crystal & case & theory & remark & d(N_ads–H_surf), shortest [Å] & d(Hf_ads–O_surf), shortest [Å] & height of the precursor Hf atom above the topmost heavy atom of the undisturbed layer [Å] & net QTAIM (Bader) charge of the adsorbed species [e] \\
\hline
amorphous-like RuO$_{2}$ layer on Ru(0001) with 3.8 surface OH per nm² (modelling Ru's native oxide) & tetrakis(dimethylamido)hafnium adsorbed on a full inhibitor layer of bis(dimethylamino)dimethylsilane (bound by SiMe2(NMe2)2 + H* → SiC4H12N* + C2H7N; 1.9 per nm²), less one molecule per cell,, 1.57 nm² cell & r2SCAN+rVV10 & one patch of a glass that a learned potential made & 1.55 & 2.13 & 0.3 & 0.65 \\